{"compound": "reaction HfCpCl* → HfCl* + (Cp)* on Si-terminated HfSi(210) (axes b < c < a)", "method": "optB88-vdW//rev-vdW-DF2", "remark": "this method puts whole depositions too far uphill", "ΔE_rxn (species adsorbed separately) [eV]": 1.43}
{"compound": "gas-phase ligand-exchange reaction SiH2I2 + SiCl(CH3)3 → SiH2ClI + SiI(CH3)3", "method": "PBE0-D3(BJ)//ωB97X-D3(BJ)", "remark": "not checked against measurements", "ΔHr(T = 298 K) [kJ/mol]": 2.9}
{"compound": "a-GaZnO (Ga:Zn = 5:1)", "system": "O atom (bonded to 3 Ga and 1 Zn; to 2 Ga and 1 Zn without the defect; 2.88 Å from the defect) at an O vacancy (charge +2; the missing O was bonded to 2 Ga and 1 Zn; nearest metals Zn at 2.2 Å, Ga at 2.4 Å, Ga at 2.9 Å, Zn at 3.3 Å and Ga at 3.3 Å)", "method": "r2SCAN meta-GGA", "remark": "such values missed their lab check; a learned potential made the glass; includes a lasting rearrangement of the glass", "electric quadrupole coupling constant C_Q of the O-17 nucleus [MHz]": 5.64, "EFG asymmetry parameter η": 0.28}
{"compound": "an N vacancy with added 2 H near the interface of Si3N4 on the polar faces of GaN", "system": "1.5 Å into the amorphous Si3N4 from interface 1, the Ga face, (0001), of GaN against Si3N4", "method": "HSE06 hybrid DFT", "remark": "one site in one model; shallow levels aren't counted; the passivant doesn't stay bonded at the defect; the defect moves or rebonds away from this site", "stable charge state q at EF = EV (GaN) [e]": 3, "q (EF at GaN CBM) [e]": -1}
{"compound": "gas-phase protolysis SiCl(CH3)3 + CH3C(O)OH → SiCl(CH3)2(OC(CH3)(O)) + CH4", "method": "transition-state theory with Eckart tunneling on CCSD(T)//ωB97X-D3(BJ)", "remark": "the same calculation in ωB97M-V missed its lab check on rates", "log10 of the bimolecular rate constant in cm³/(molecule·s) at 100 °C (high-pressure limit)": -36.9, "log10 of the bimolecular rate constant in cm³/(molecule·s) at 200 °C (high-pressure limit)": -32.5, "log10 of the bimolecular rate constant in cm³/(molecule·s) at 300 °C (high-pressure limit)": -29.5, "log10 of the bimolecular rate constant in cm³/(molecule·s) at 400 °C (high-pressure limit)": -27.4}
{"compound": "cleavage of SiHCl3* into SiCl3* and H* on CsCl-structured RuSi(110) with Ru/Si termination and 14.4 preadsorbed Si per nm²", "system": "0.97 nm² cell", "method": "r²SCAN+rVV10//rev-vdW-DF2", "remark": "the same calculation in rev-vdW-DF2 missed its lab check on clean surfaces' barriers; the clean surface's value is doubtful; it binds differently on the clean surface", "change in transition-state energy from the clean surface, with both energies relative to the gas [eV]": 0.97}
{"compound": "interstitial O near the a-HfO2/a-In2O3 interface", "system": "1.1 Å into the amorphous In2O3 from interface 2, bonded to 2 In + 1 O at charge +2, bonded to 1 Hf + 3 In at charge -2, Fermi level at the VBM of amorphous In2O3, against O2 molecules", "method": "HSE06 hybrid DFT", "remark": "one site in one model; includes a wider rearrangement of the stack; not converged with the cell's size; not checked against measurements", "E_f (q = -2) [eV]": 4.46}
{"compound": "Hf0.5Zr0.5O2:(Y,H) in the polar Pca2₁ phase, 6.25% cation-site Y and 3.12% anion-site H", "system": "stress-free, one quasi-random Hf15Zr15Y2O62H2 cell", "method": "r²SCAN+rVV10", "average effective coordination number of O": 3.4, "average first-shell bond length of O [Å]": 2.140, "average effective coordination number of H": 3.0, "average first-shell bond length of H [Å]": 2.148}
{"compound": "AlH3I* → AlH3* + I* step on the (001) face of Al/Cu-terminated η2-CuAl, indexed with b < c < a", "method": "optB88-vdW//rev-vdW-DF2", "remark": "the same calculation in rev-vdW-DF2 missed its lab check", "ETS − EIS, with the adsorbed reactant as initial state [eV]": 0.47}
{"compound": "2H-CdS (P6₃mc) with In substituting for 2.78% of the Cd, 5.5×10²⁰ cm⁻³", "system": "periodic array of neutral dopants, at the undoped r2SCAN+rVV10 lattice, no spin-orbit coupling", "method": "LAK on r²SCAN geometries", "remark": "not checked against measurements", "v_doped/v_undoped (band velocity at the Fermi surface, supercell folding corrected)": 0.96, "fraction of spectral weight remaining in the unfolded band at the Fermi surface (FS) [%]": 84, "contribution of indium orbitals to the band on the Fermi surface (FS) [%]": 12, "projected weight of the undoped band on the atom to be replaced, at the Fermi surface [%]": 1.3}
{"compound": "(CH3)3CN dissociation step Mo((CH3)3CN)2(N(CH3)2)2* → Mo((CH3)3CN)(N(CH3)2)2* + (CH3)3CN* on Mo(110), CO precoverage 4.6 nm⁻²", "system": "1.75 nm² cell", "method": "harmonic transition-state theory on optB88-vdW//rev-vdW-DF2", "remark": "the same calculation in rev-vdW-DF2 missed its lab check on clean surfaces' barriers; may be too fast, as any rise to the separated fragments isn't counted", "log10 of the forward rate constant in s⁻¹ at 200 °C": 5.6, "log10 of the forward rate constant in s⁻¹ at 300 °C": 6.9, "log10 of the forward rate constant in s⁻¹ at 400 °C": 7.8}
{"compound": "SiO2(101) (α-cristobalite, 4.9 single silanols/nm²)", "system": "band of the O-H stretch of hydrogen-bonded OH bonded to Si (the higher in wavenumber of 2 such; one mode per cell) at the reacting site after the step Si-O-H* + HfCl4 → Si-O-HfCl3* + HCl (earlier: SiCl4 binds at O-H and loses Cl as HCl, then H2O replaces the grafted group's Cl with OH, releasing HCl (three times)), 1.6 nm² cell", "method": "rev-vdW-DF2", "remark": "such values missed their lab check in r2SCAN+rVV10; the product may have lower forms", "harmonic frequency [cm-1]": 3410}
{"compound": "trigonal Al3Ni2", "space_group": "#164", "system": "bound P–vacancy pair, with the vacancy on the Al site,, the lowest of the inequivalent Al sites, P next to 5 Ni and 6 Al", "method": "r2SCAN meta-GGA", "P Bader charge [e]": -0.78, "Bader atomic volume of phosphorus [Å^3]": 18.7}
{"compound": "decomposition of CoCl2* to CoCl* + Cl* on Co/Si-terminated CoSi(100) preloaded with 8.5 Cl/nm²", "system": "1.17 nm² cell", "method": "harmonic transition-state theory on r²SCAN+rVV10//rev-vdW-DF2", "remark": "the same calculation in rev-vdW-DF2 missed its lab check on clean surfaces' barriers; the surface itself rearranges; the energy of spin polarization is rev-vdW-DF2's; the layer rearranges into a higher form than its reference, and a lower one may exist; an adsorbed state may be short-lived; the barrier may be too high, as the path starts above the reactants' lowest state; only an estimate, as no saddle converged; the slab's lower magnetic state isn't used; may be off by tenths of an eV, from the treatment of spin", "log10 of the forward rate constant in s⁻¹ at 200 °C": 1.2, "log10 of the forward rate constant in s⁻¹ at 300 °C": 3.2, "log10 of the forward rate constant in s⁻¹ at 400 °C": 4.5}
{"compound": "ligand-dissociation step Rh(acac)(CO)2* → Rh(acac)(CO)* + CO* over Rh(100)", "system": "acac: acetylacetonate", "method": "harmonic transition-state theory on r²SCAN+rVV10//rev-vdW-DF2", "remark": "the same calculation in rev-vdW-DF2 missed its lab check on barriers", "log10 of the forward rate constant in s⁻¹ at 200 °C": 10.8, "log10 of the forward rate constant in s⁻¹ at 300 °C": 11.1, "log10 of the forward rate constant in s⁻¹ at 400 °C": 11.4, "log10 of the reverse rate constant in s⁻¹ at 300 °C, per site at unit coverages": 10.0, "common logarithm of the reaction probability per molecule striking the surface from the gas at 300 °C": 0.0}
{"compound": "unmodified ruthenium (10-10)", "system": "ordered monolayer of the carboxylic acid C13H26O2 (R-COOH → RCOO* + ½ H2, R = dodecyl)", "method": "optB88-vdW on rev-vdW-DF2 geometries", "remark": "not checked against measurements; a small difference, which magnifies errors", "reaction energy per additional molecule as coverage goes from 3.49 to 4.36 nm⁻² (negative if favourable) [eV]": -3.7}
{"compound": "bare (-111) surface of monoclinic HfO2", "system": "band of the Hf-O stretch of O bonded to Hf and Mo (mixed with the Mo-O stretch of O bonded to three Hf and Mo; Hf-O stretch of O bonded to two Hf and Mo; one mode per cell) at the reacting site after the step MoO2Cl2 → MoO2Cl* + Cl*, 1.3 nm² cell", "method": "r²SCAN+rVV10", "remark": "not checked against measurements; the product may have lower forms", "IR band intensity per simulation cell (electric field along the surface normal) [km/mol]": 28}
{"compound": "4H-SiC", "space_group": "#186", "system": "interstitial arsenic, 4H polytype, neutral, 1 unpaired electron, averaged over directions", "method": "PBEsol (partly with r²SCAN force constants) + T-matrix and Boltzmann transport", "remark": "the same calculation in r2SCAN missed its lab check; leaves out scattering by the defect's spin or reorientation; from a small supercell, whose images affect the defect strongly; rough, as a distortion around the defect is nearly unstable", "defect concentration giving ΔκL/κL,0 = −10% at 300 K [per cm³]": 9.8e+17, "defect concentration giving ΔκL/κL,0 = −50% at 300 K [per cm³]": 2.3e+19}
{"compound": "hydrogen interstitial (H_i) in amorphous In-Sn oxide with In:Sn = 5:1", "system": "mean over sites", "method": "DD-PBE0", "remark": "a learned potential made the glass; not checked against measurements; some of its traps are shallow in r2SCAN, and may ionise in a larger cell", "charge-state transition level (-1/+1) under the CBM [eV]": -0.94, "EC − ε(+1/-1) after any downhill hop in each charge state [eV]": -0.93}
{"compound": "HfSiO4", "space_group": "I41/amd", "system": "Al on Si's site next to F on O's site, charge 0, Cs symmetry, atom: the defect's F, with 1 Al, 2 Hf and 2 O as neighbours", "method": "r2SCAN meta-GGA", "maximum eigenvalue of the atom's 3×3 on-site Hessian block (all other atoms frozen) [eV/Å²]": 23.1, "self-force constant along the middle principal axis with the rest of the lattice frozen [eV/Å²]": 6.21, "minimum principal value of the onsite force-constant tensor Φii (all other atoms clamped) [eV/Å²]": 2.83}
{"compound": "(111) surface of TiN with a full oxygen overlayer where the next nitrogen layer would lie and hydrogen on every third oxygen atom", "system": "C atom (bonded to 3 F and C; one of 2 alike) of intact adsorbed hexafluoroacetylacetone (enol), coverage 1.08 per nm²", "method": "PBEsol ΔSCF on r²SCAN+rVV10 geometries", "remark": "not checked against measurements; an idealized termination; a bond of the surface opens", "core-level C 1s binding-energy shift (relative to C bonded to 3 F and C in gaseous Hhfac, a mean over 2 such atoms, after adding the adsorbate-free surface's work function) [eV]": -3.54}
{"compound": "tetragonal Al3Ru2", "space_group": "#139", "system": "vacancy-mediated migration of tungsten, on Ru's site, paired with a vacancy of Ru", "method": "r2SCAN meta-GGA", "remark": "this method missed its lab check; an upper bound", "activation energy of diffusion at a fixed vacancy concentration [eV]": 3.05}
{"compound": "beta-Si3N4", "system": "silicon-site hafnium paired with silicon-site phosphorus, in its lowest form at each charge", "method": "DD-r²SCAN", "remark": "not checked against measurements", "minimum principal component of the elastic dipole tensor, charge state +1, Fermi level at the valence band maximum (positive for expansion) [eV]": 7.1, "middle of the three eigenvalues of the elastic dipole P, charge state q = +1, Fermi level pinned at the VBM, P > 0 for expansion [eV]": 16.9, "largest elastic dipole eigenvalue at charge +1, Fermi energy at the valence-band maximum (positive if the lattice expands) [eV]": 20.3}
{"compound": "amorphous mixed oxide of indium, gallium and zinc in the atomic proportions 4:2:3", "system": "metal atom (of those within 4 Å) whose 1s level changes most at interstitial H (charge +1)", "method": "LAK on r²SCAN geometries", "remark": "such values missed their lab check, which had only other elements; a learned potential made the glass; some sites aren't minima in HSE06; some sites include a lasting rearrangement of the glass", "unsigned ¹¹⁵In QCC (C_Q), avg. of 10 In sites [MHz]": 194, "unsigned quadrupolar coupling C_Q of the ¹¹⁵In nucleus, lowest value among 10 sites where the species is In [MHz]": 39, "maximum magnitude of the ¹¹⁵In quadrupolar coupling constant C_Q over 10 In sites [MHz]": 345, "¹¹⁵In C_Q magnitude std. dev. (1σ, 10 In sites) [MHz]": 84, "mean magnitude of the ¹¹⁵In quadrupolar coupling constant C_Q over the 6 sites coordinated by 5 O [MHz]": 198}
{"compound": "rs-CaO (16-f.u. supercell, 2 Ca replaced with Zn)", "system": "one quasi-random cell, stress-free, space group Fmm2", "method": "r²SCAN+rVV10", "remark": "not checked against measurements", "fraction of O character at the top of the valence band": 0.98, "Ca weight at the conduction band minimum (CBM)": 0.38, "Zn weight at the conduction band minimum (CBM)": 0.33, "O weight at the conduction band minimum (CBM)": 0.29}
{"compound": "a-GaZnO (Ga:Zn = 1:1)", "system": "Zn atom (bonded to 4 O at 1.91 to 2.22 Å), defect-free, quenched sample 6", "method": "HSE06 on r²SCAN geometries", "remark": "such values missed their lab check; a learned potential made the glass", "⁶⁷Zn NMR quadrupolar coupling parameter C_Q [MHz]": 30.8}
{"compound": "α-Al2O3(0001) (hydroxylated, bridging OH: 15.3 nm⁻²)", "system": "band of the Al-O stretch of OH bonded to two Al (one mode per cell) at the reacting site after the step O-H* + SiMe3Cl → O-SiMe3* + HCl, 1.4 nm² cell", "method": "rev-vdW-DF2", "remark": "not checked against measurements; the product may have lower forms; less sure, as it couples to atoms that were held", "IR band intensity per simulation cell (electric field along the surface normal) [km/mol]": 3.1}
{"compound": "one Cl atom replacing one O atom in amorphous In-Zn oxide (In:Zn atomic ratio 5:1)", "system": "at an O site originally bonded to In at 2.04 Å, In at 2.11 Å, In at 2.15 Å", "method": "HSE06 (relaxed in HSE06)", "remark": "a learned potential made the glass; not checked against measurements; one site in one model", "Fermi level, counted upwards from the conduction band minimum, at which the ion takes two electrons and parts into a neutral O vacancy and a distant ion (charge +1) [eV]": 0.85}
{"compound": "amorphous InGaZnO4 with 6.9 OH per nm²", "system": "Ga atom (in CH3Ga; bonded to C, and to 3 O of the surface) of the adsorbed product of the step O-H* + O-GaMe2* → (O)2GaMe* + CH4 (earlier: GaMe3 binds at O-H and loses Me as CH4), coverage 0.86 per nm²", "method": "PBEsol ΔSCF on r²SCAN+rVV10 geometries", "remark": "its lab check passed, but had no case like this; one small patch, and a learned potential made the glass; the surface is metastable, as it has a lower form; the product may have lower forms", "ΔBE(Ga 2p3/2) vs. the substrate peak [eV]": 0.58}
{"compound": "gas-phase abstraction SiH(N(CH3)2)3 + F → Si(N(CH3)2)3 + HF", "method": "ωB97X-D3(BJ)", "entropy of reaction at 298 K and 1 bar [J/(mol K)]": 35.4, "ΔZPE of reaction [kJ/mol]": -1.1}
{"compound": "amorphous In-Ga oxide (In:Ga = 1:1)", "system": "Ga atom (with a share of the trapped electrons; neighbours O at 1.90, 1.90 and 1.97 Å; nearest metal In at 2.71 Å; 1.44 Å from the defect) at an O vacancy with one H 2.1 Å away (charge -1; as H on metal; the missing O was bonded to 1 In and 2 Ga; the metals nearest to the vacant site are Ga at 1.4 Å, In at 1.7 Å, Ga at 2.5 Å, Ga at 3.4 Å and Ga at 3.4 Å)", "method": "r²SCAN ΔSCF", "remark": "not checked against measurements; a learned potential made the glass; the structure isn't a minimum in HSE06; metals trap two of the electrons, and in HSE06 such forms are almost never as stable as charge +1; without the cell's charged background, about 0.2 eV higher per unit of positive charge", "Ga 2p core-level binding energy shift relative to the Ga average in the defect-free film [eV]": -0.44}
{"compound": "monoclinic ZrO2", "space_group": "#14", "system": "zirconium-site magnesium paired with zirconium-site titanium, in its lowest form at each charge", "method": "DD-r²SCAN", "remark": "not checked against measurements", "minimum principal component of the elastic dipole tensor, charge state -2, Fermi level at the valence band maximum (positive for expansion) [eV]": -12.7, "middle of the three eigenvalues of the elastic dipole P, charge state q = -2, Fermi level pinned at the VBM, P > 0 for expansion [eV]": -5.0, "largest elastic dipole eigenvalue at charge -2, Fermi energy at the valence-band maximum (positive if the lattice expands) [eV]": 0.3}